Computed values

compound; space group; theory; result
Co3CuGa2Ti2; Pn-3m; GGA-PBEsol; formation energy -0.47 eV/atom
HfNi3; P63/mmc; r2SCAN meta-GGA; formation energy -0.49 eV/atom
Co4Rh5Be3; P4/mmm; r2SCAN meta-GGA; formation energy -0.31 eV/atom
BeN4V3; P63mc; r2SCAN meta-GGA; "density 5.43 g/cm3; electronic DOS g(EF) 0.199 per eV per atom"
AgSbTe3; P63/mmc; r2SCAN+rVV10; cell volume per atom 29.5 Å³ per atom
BiGaO4; I41md; r2SCAN meta-GGA; bulk modulus B0 170 GPa
Mn2MoO6; P312; r2SCAN+U; magnetic moment 0.22 Bohr magnetons per atom
(CH3Cl)2(Cl2); C2/m; HSE06 hybrid DFT; calculated min. direct gap 4.31 eV